DFT-PBE gives SrHfO3 [R3m] (remark: doubtful) an average nearest-neighbor distance ⟨d_NN⟩ of 2.194 angstrom.

DFT-PBEsol gives PbGeSSe [R3m] (at the lattice parameters of PbSnSSe) an average nearest-neighbor distance ⟨d_NN⟩ of 2.807 angstrom and a mean distance between the germanium site and the 6 closest atoms of 2.875 angstrom.

DFT (r2SCAN) gives Sn4SiGe5 [Imm2] (biaxially strained by +3% in the (001) plane, cell otherwise fixed) an average nearest-neighbor distance ⟨d_NN⟩ of 2.622 angstrom, a shortest bond length from Sn to its first coordination sphere of 2.652 angstrom and a maximum first-shell bond length around tin of 2.822 angstrom.

DFT-PBEsol gives ScAlO3 [R3c] (at the lattice parameters of GaAlO3) an average nearest-neighbor distance ⟨d_NN⟩ of 1.866 angstrom and a mean distance between the scandium site and the 6 closest atoms of 2.087 angstrom.

DFT-PBEsol predicts that a sheet of HfZrP2Br2 has an average nearest-neighbor distance ⟨d_NN⟩ of 2.601 angstrom, a thickness excluding van der Waals radii of 3.151 angstrom, a length of lattice vector a of 3.705 angstrom, a length of lattice vector b of 6.415 angstrom and a mean distance between the bromine site and the 3 closest atoms of 2.844 angstrom.

DFT-PBEsol predicts that rock-salt TiN [Fm-3m] (+1.6% uniaxial strain along [111], other dimensions held) has an average nearest-neighbor distance ⟨d_NN⟩ of 2.114 angstrom, a shortest bond length from Ti to its first coordination sphere of 2.114 angstrom and a maximum first-shell bond length around titanium of 2.114 angstrom.

DFT-PBE gives LaFePtGe2 [I-4m2] (at the lattice parameters of LaFePtSi2) an average nearest-neighbor distance ⟨d_NN⟩ of 2.571 angstrom and a mean distance between the germanium site and the 5 closest atoms of 2.449 angstrom.

DFT-PBEsol predicts that Ga2AlN3 [Cmc21] (biaxially strained by -2.4% in the (001) plane, cell otherwise fixed) has an average nearest-neighbor distance ⟨d_NN⟩ of 1.878 angstrom, a shortest bond length from Al to its first coordination sphere of 1.854 angstrom and a maximum first-shell bond length around aluminum of 1.876 angstrom.

DFT-PBEsol predicts that a 2D sheet of SbInSeTe2 has an average nearest-neighbor distance ⟨d_NN⟩ of 2.907 angstrom, a thickness excluding van der Waals radii of 6.754 angstrom, a length of lattice vector a of 4.147 angstrom and a mean distance between the indium site and the 6 closest atoms of 2.899 angstrom.

DFT-PBEsol gives ZrTiSi4 [F222] (under +4.5% shear between [100] and [010]) an average nearest-neighbor distance ⟨d_NN⟩ of 2.581 angstrom, a shortest bond length from Si to its first coordination sphere of 2.565 angstrom and a maximum first-shell bond length around silicon of 3.320 angstrom.

DFT-PBEsol predicts that Rb4PtPdC4 [P-3m1] (biaxially strained by +3% in the (0001) plane, cell otherwise fixed) has an average nearest-neighbor distance ⟨d_NN⟩ of 2.193 angstrom, a shortest bond length from Pt to its first coordination sphere of 1.963 angstrom and a maximum first-shell bond length around platinum of 1.963 angstrom.

DFT-PBE gives a 2D sheet of TiSe2 (at the lattice parameters of TiS2) an average nearest-neighbor distance ⟨d_NN⟩ of 2.541 angstrom, a thickness excluding van der Waals radii of 3.211 angstrom and a mean distance between the selenium site and the 3 closest atoms of 2.541 angstrom.

DFT (r2SCAN) gives Ga2Al2N3Sb [Pm] (-2.25% biaxial strain in the (001) plane, other dimensions held) an average nearest-neighbor distance ⟨d_NN⟩ of 1.979 angstrom, a shortest bond length from N to its first coordination sphere of 1.799 angstrom and a maximum first-shell bond length around nitrogen of 1.954 angstrom.

DFT-PBE gives AuCoAs2 [P-3m1] (biaxially strained by +3% in the (10-10) plane, cell otherwise fixed) an average nearest-neighbor distance ⟨d_NN⟩ of 2.526 angstrom, a shortest bond length from Co to its first coordination sphere of 2.454 angstrom and a maximum first-shell bond length around cobalt of 2.743 angstrom.

DFT-PBE gives InGaAl4Sb6 [P3m1] (+1.6% biaxial strain in the (0001) plane, other dimensions held) an average nearest-neighbor distance ⟨d_NN⟩ of 2.723 angstrom, a shortest bond length from Sb to its first coordination sphere of 2.700 angstrom and a maximum first-shell bond length around antimony of 2.877 angstrom.

DFT-PBE predicts that L11 PtCu [R-3m] (biaxially strained by +2% in the (0001) plane, cell otherwise fixed) has an average nearest-neighbor distance ⟨d_NN⟩ of 2.700 angstrom, a shortest bond length from Pt to its first coordination sphere of 2.700 angstrom and a maximum first-shell bond length around platinum of 2.791 angstrom.

DFT (LDA) gives SnGe2SiO8 [C2/m] (biaxially strained by +3% in the (001) plane, cell otherwise fixed) an average nearest-neighbor distance ⟨d_NN⟩ of 1.865 angstrom, a shortest bond length from Sn to its first coordination sphere of 2.045 angstrom and a maximum first-shell bond length around tin of 2.060 angstrom.

DFT-PBE gives K2CuAs [Cmcm] (biaxially strained by -2.25% in the (001) plane, cell otherwise fixed) an average nearest-neighbor distance ⟨d_NN⟩ of 2.849 angstrom, a shortest bond length from Cu to its first coordination sphere of 2.346 angstrom and a maximum first-shell bond length around copper of 2.346 angstrom.

DFT-PBE gives a 2D sheet of Ge4SSe7 an average nearest-neighbor distance ⟨d_NN⟩ of 2.542 angstrom, a thickness excluding van der Waals radii of 3.090 angstrom, a length of lattice vector a of 3.584 angstrom, a length of lattice vector b of 12.55 angstrom and a mean distance between the germanium site and the 6 closest atoms of 2.567 angstrom.

DFT-PBE gives ScCuFe2S4 [P4/mmm] (on the lattice of ScCuMn2S4) an average nearest-neighbor distance ⟨d_NN⟩ of 2.374 angstrom and a mean distance between the iron site and the 5 closest atoms of 2.258 angstrom.

DFT-PBEsol gives TiPdPt2Si3Ge [Pm] (-2.25% strain along the [001] axis, no transverse cell relaxation) an average nearest-neighbor distance ⟨d_NN⟩ of 2.442 angstrom, a shortest bond length from Pd to its first coordination sphere of 2.411 angstrom and a maximum first-shell bond length around palladium of 3.001 angstrom.

PBE+D3(BJ) gives WVS2Se2 [P3m1] (on the lattice of WMoS2Se2) an average nearest-neighbor distance ⟨d_NN⟩ of 2.419 angstrom and a mean distance between the vanadium site and the 6 closest atoms of 2.412 angstrom.

DFT (LDA) gives PtZnAl4 [I422] (+1.6% uniaxial strain along [001], other dimensions held) an average nearest-neighbor distance ⟨d_NN⟩ of 2.602 angstrom, a shortest bond length from Zn to its first coordination sphere of 2.523 angstrom and a maximum first-shell bond length around zinc of 2.642 angstrom.

DFT-PBEsol gives alpha-cristobalite SiO2 [P41212] (under +2.25% shear between [110] and [001]) an average nearest-neighbor distance ⟨d_NN⟩ of 1.618 angstrom, a shortest bond length from Si to its first coordination sphere of 1.616 angstrom and a maximum first-shell bond length around silicon of 1.622 angstrom.